1. formation of HfF₃ and HF from HfF₄ and a free H atom via gas-phase abstraction: CCSD(T)//ωB97X-D3(BJ) (remark: the same calculation in ωB97M-V missed its lab check on transition metals' reaction enthalpies; strong spin-orbit coupling is left out) ΔH of reaction at 298 K 98.7 kJ mol⁻¹
2. Σ = 13, (431)[-111] symmetrical tilt boundary in f.c.c. Al: RPBE (remark: not checked against measurements) W_sep 1.34 J m⁻²
3. Si(001)-supported HfO₂/SiO₂ containing Al dopants, Si dangling bond (backed by three Si) (charge -1; 0.4 Å into the Si from the Si/SiO2 interface at the channel's lower face; nearest its centre are Si at 0.0 Å, Si at 2.3 Å and Si at 2.4 Å) in a stack: PBEsol on HSE06 geometries (remark: atoms' shifts narrowly missed their lab check; one small model of the interface) change in Si 2p binding energy on introducing the defect (initial-state model, single atom, higher in value of 2 kinds of site 3.9 Å from the defect centre) -0.21 eV, initial-state O 1s binding energy shift due to the defect, for a single atom 3.9 Å from the defect centre -0.23 eV, initial-state Si 2p binding energy shift due to the defect, for a single atom 4.0 Å from the defect centre -0.33 eV
4. (2×1)-reconstructed silicon (100) surface with one hydrogen atom bonded to each dimer atom, recoil ejection of Si from the surface, kick along the outward normal to the Si atom, which has 4 Si-Si bonds to the surface and lies 2.61 Å below the highest atom, 1.18 nm² cell at 0 K: r²SCAN molecular dynamics (remark: this method missed its lab check on differences between elements' cohesive energies; it passes close to another atom; from the kinematics of one elastic head-on hit from behind, so not a sputtering threshold) minimum He ion energy needed to transfer the threshold recoil energy 27.6 eV, minimum Ne ion energy needed to transfer the threshold recoil energy 12.4 eV, minimum Ar ion energy needed to transfer the threshold recoil energy 12.4 eV, minimum Kr ion energy needed to transfer the threshold recoil energy 16.0 eV, minimum Xe ion energy needed to transfer the threshold recoil energy 20.7 eV, minimum electron kinetic energy needed to reach the recoil threshold 136 keV
5. am-InGaZnO₄, H atom (of a hydroxyl; nearest O at 0.983 and 1.86 Å; its O has Ga at 1.95 Å (which has 4 O), In at 2.31 Å (5 O), In at 2.37 Å (5 O)) at interstitial H (charge +1; as a hydroxyl; nearest metals Ga at 2.4 Å, Ga at 2.6 Å, In at 2.7 Å, In at 2.8 Å and In at 2.8 Å): r²SCAN (remark: such values missed their lab check, which had only other elements; a learned potential made the glass) nuclear quadrupole coupling constant C_Q of ²H 0.239 MHz, quadrupole asymmetry parameter η 0.01
6. gas-phase reaction InF3(SMe2) → InF3 + Me2S: r²SCAN-D4//PBE0-D3(BJ) (remark: this method missed its lab check) bond dissociation enthalpy at 298 K 129.4 kJ mol⁻¹
7. the reaction MoBr4(g) + 8 SiH3Cl(g) → MoSi2(s) + 2 SiBr2(g) + 4 SiCl2(g) + 12 H2(g): optB88-vdW//rev-vdW-DF2 (remark: this method missed its lab check, putting depositions too far uphill) electronic energy of reaction 4.54 eV, Gibbs free energy of reaction at 200 °C and 1 bar partial pressure of each gas -1.20 eV, Gibbs free energy of reaction at 300 °C and 1 bar partial pressure of each gas -2.26 eV, Gibbs free energy of reaction at 400 °C and 1 bar partial pressure of each gas -3.33 eV
8. *Si₂H₆ → *SiH₃SiH₂ + *H on NiSi₂(111) (Si-terminated): r²SCAN+rVV10//rev-vdW-DF2 (remark: the same calculation in rev-vdW-DF2 missed its lab check) activation energy from the adsorbed reactant 0.57 eV, E_TS relative to the gas-phase reactant 0.22 eV
9. clean NiSi(010) surface (indexed in Pnma with b as the shortest axis), C atom (bonded to 3 H and C) of intact adsorbed Pt(MeCp)Me3, adsorbed at an areal density of 0.89/nm²: RPBE ΔSCF on r²SCAN+rVV10 geometries (remark: its lab check passed, but had no case like this; the thin slab distorts; the surface is metastable, as it has a lower form; partly dissociated, with a bond stretched by over 18%; at best metastable, as a reacted form is lower; a charge-transfer final state, so the main line may lie higher) BE(C 1s) relative to the Fermi edge with single-line experimental calibration 285.28 eV
10. otherwise H-covered Si(110), reaction Si2H6(g) → SiH3* + SiH3* (dissociative adsorption) at two bonded surface atoms (bare Ge and bare Ge), 1.25 nm² cell: transition-state theory on r²SCAN+rVV10 (remark: this method missed its lab check on barriers) log10 of the rate in s⁻¹ per unoccupied site for gas-phase reactant at 1 Torr crossing the barrier at 400 °C -1.4, log10 of the rate in s⁻¹ per unoccupied site for gas-phase reactant at 1 Torr crossing the barrier at 600 °C -0.7, log10 of the rate in s⁻¹ per unoccupied site for gas-phase reactant at 1 Torr crossing the barrier at 800 °C -0.2, log10 of the rate in s⁻¹ per unoccupied site for gas-phase reactant at 1 Torr crossing the barrier at 1000 °C 0.1, lg(k/s⁻¹), adsorbed state → TS, at 400 °C 6.3, lg(k/s⁻¹), adsorbed state → TS, at 600 °C 7.5
11. bare Mo(110) surface, tetrakis(tert-butoxo)hafnium adsorbed, lateral cell area: 1.54 nm²: rev-vdW-DF2//r²SCAN+rVV10 (remark: this method missed its lab check on desorption) molecular adsorption energy, E(surface + molecule) − E(surface) − E(molecule) -2.60 eV
12. the gas-phase dissociative ionization e⁻ + TiCl3(OAc) → TiCl3 + OAc⁺ (rearranged) + 2 e⁻: PBE0-D3(BJ)//ωB97X-D3(BJ) (remark: not checked against measurements) thermochemical threshold E_th(0 K) 11.73 eV
13. alpha-quartz SiO₂, pair made of Sn incorporated on the Si sublattice and a native O interstitial, charge 0, C1 symmetry, local vibrational mode: the only one, in a phonon gap: PBEsol at r²SCAN's lattice (remark: its lab check passed, but had no case like this) vibrational frequency in the harmonic approximation 918 1/cm
14. Mo2N [I41/amd], free-standing 0.64 nm thick (100) film, 3 atomic layers: PBEsol on rescaled r²SCAN geometries (remark: this method missed its lab check on elements' work functions) work function 4.07 eV
15. layered hexagonal GaN alloyed with B (4.17% of the cation sublattice), flat layers imposed, epitaxially strained to the (0001) plane of the wurtzite phase at -1% biaxial strain, single Ga₄₆B₂N₄₈ SQS: r²SCAN+rVV10 mean Ga charge state from Bader partitioning, positive for electron loss 1.70 e, mean B charge state from Bader partitioning, positive for electron loss 2.29 e, mean N charge state from Bader partitioning, positive for electron loss -1.72 e
16. cristobalite-like GeSe₂ [I-42d, no. 122], interstitial B: r²SCAN+rVV10 with HSE06 band edges (remark: a lower state may be missing) q_min (lowest stable charge state) -1 e
17. β-Si₃N₄ [P6₃/m, no. 176], Nb incorporated on the Si sublattice: DD-RSH-CAM (remark: this method missed its lab check on levels) 300 K emission peak width (FWHM) for capture of a CBM electron by the +1 charge state 0.69 eV
18. Rh [Fm-3m], Si on Rh's site at the 1/2⟨110⟩ edge dislocation, Burgers vector 1/2⟨110⟩, line along ⟨112⟩, glide plane (111), one defect per 9.3 Å of line: RPBE on PBEsol geometries (remark: the same calculation in r2SCAN missed its lab check in other metals) dislocation binding energy E_b (E_b > 0 means attraction) 0.58 eV
19. MnP-type RhSi(011) slab in which one Rh atom 0.5 Å below the Si-terminated surface is replaced by O, unit cell with b < a < c, O leaves the site during geometry optimization: RPBE on rescaled rev-vdW-DF2 geometries (remark: the same calculation in rev-vdW-DF2 missed its lab check on pure metals) ΔE for host + H₂O(g) → host with O replacing one Rh + H₂(g) + Rh(s) 1.70 eV, impurity segregation energy, E(this site) − E(same site type 3.3 Å deep) -1.24 eV
20. initially bare amorphous HfO2, after replacing 5.0 O per nm² by 2 Br each, reaction O(surface) + 2 HBr(g) → 2 Br(surface) + H2O(g), 1.20 nm² cell: HSE06//r²SCAN+rVV10 (remark: not checked against measurements; a rebuilt layer, which a real surface needn't reach; one patch of a glass that a learned potential made) ΔE_r averaged over coverage from 0 to this value -1.06 eV, ΔE_r averaged over the coverage interval starting at 2.5 nm⁻² and ending at this coverage -0.48 eV
21. Al/Nb co-substituted Pca2₁ Hf₀.₅Zr₀.₅O₂ (Al on 12.5% of cation sites, Nb on 12.5% of cation sites), σ = 0, Hf₁₂Zr₁₂Al₄Nb₄O₆₄ SQS (one configuration), monodomain, direction 1 = longest axis, direction 3 = +P defined from the fluorite structure: r²SCAN+rVV10 (remark: not checked against measurements; functionals disagree widely) piezoelectric tensor element e33 -2.06 C/m²
22. TiAl3 [I4/mmm], Ga on Ti's site, rich limits set by the pure elements or spontaneous vacancies, ignoring other compounds: optB86b-vdW on r²SCAN geometries (remark: not checked against measurements) dissolution energy of Ga from bulk Ga (Ti-rich) 2.36 eV, dissolution energy of Ga from bulk Ga (Al-rich) 0.75 eV
23. Ge [Fd-3m, no. 227], Au interstitial at the (111) CTB, in the q = +1 charge state: HSE06 on r²SCAN geometries (VASP) (remark: not checked against measurements; the reference site may not be converged) segregation energy for the most stable site in the planar fault, with negative values meaning binding -0.100 eV
24. gas-phase Ni⁻ formation from Ni(PF₃)⁻ by PF₃ elimination: ωB97M-V//ωB97X-D3(BJ) (remark: not checked against measurements; unsure, as CCSD(T) disagrees; the double hybrid and the other functionals disagree) ΔE_diss(0 K) 0.74 eV
25. hydrogen at the coincidence-lattice interface of ruthenium (0001) with the titanium-terminated (111) face of TiN, 1.01 nm² of interface per solute atom, surface cell ratio 16:13, relative rotation 13.9°, residual TiN strain 0.3% / 0.3%: r²SCAN (remark: not checked against measurements; an idealized interface, with no sites tried inside the TiN; the conductor would break within itself first) E_FS^seg, bulk Ru interstitial site to Ru fracture surface (negative if bound) -0.97 eV
26. polar orthorhombic (Pca21) ZrO2 with uncompensated vacancies on 1.56% of the O sites, (111) film at -2% biaxial strain, Zr32O63 cell, single domain, axis 1 the long one and 3 along the polarization as counted from fluorite: DFT-LDA (remark: not checked against measurements) piezoelectric tensor element e33 -2.65 C/m², piezoelectric tensor element e31 -0.96 C/m², piezoelectric tensor element e32 -1.91 C/m², piezoelectric tensor element e15 -0.10 C/m², piezoelectric tensor element e24 0.78 C/m²
27. dissociative electron attachment to gas-phase SiCl₂(OSiH₃) forming SiH₃O⁻ and SiCl₂: CCSD(T)//ωB97X-D3(BJ) (remark: not checked against measurements) thermochemical threshold E_th(0 K) 0.58 eV
28. Si-terminated Mo₅Si₃(110) slab carrying adsorbed Mo(CH₃C(CH₂)(CH₃)N): r²SCAN+rVV10//rev-vdW-DF2 (remark: the same calculation in rev-vdW-DF2 missed its lab check) formation energy relative to Mo(s), CH₄(g), NH₃(g) and H₂(g) 3.66 eV
29. Sc2MgGa2 [P4/mbm], r2SCAN structure: r²SCAN + Boltzmann transport with a constant mean free path (remark: not checked against measurements) three-axis average of the transverse orbital MR at a field-mean free path product of 100 T nm 2.1 %, three-axis average of the transverse orbital MR at a field-mean free path product of 1000 T nm 44 %, ordinary (orbital) longitudinal magnetoresistance averaged over three axes at a field–mean-free-path product of 100 T nm 1.2 %, ordinary (orbital) longitudinal magnetoresistance averaged over three axes at a field–mean-free-path product of 1000 T nm 22 %
30. rock-salt MgO, Ti incorporated on the Mg sublattice: r²SCAN with HSE06 band edges (remark: this method missed its lab check) max. stable charge state q 2 e, q_min (lowest stable charge state) 0.00 e
31. gas-phase dissociative ionization e⁻ + La(iPrCp)3 → La(iPrCp)2 + iPrCp⁺ (rearranged) + 2 e⁻: r²SCAN-D4//ωB97X-D3(BJ) (remark: not checked against measurements) thermochemical threshold E_th(0 K) 11.04 eV
32. AlN(0001) with every outermost Al atom capped, 75% by NH₂ and 25% by NH₃, reaction BuPO3H2 → PC4H10O3* + H* (BuPO3H2 = butylphosphonic acid), lateral cell area: 1.00 nm²: HSE06-D3(BJ)//r²SCAN+rVV10 (remark: not checked against measurements; the polar slab has an unscreened field) final-state energy with products adsorbed, relative to reactants at infinite separation -1.59 eV